{"formula": "Sb2Ti4O11", "sg": "C2/m", "xc": "DFT (r2SCAN)", "heat of formation [eV per atom]": -2.71}